{"formula": "MoS₆W₂", "case": "ultrathin sheet", "xc": "DFT-PBEsol", "EA [eV]": 3.9}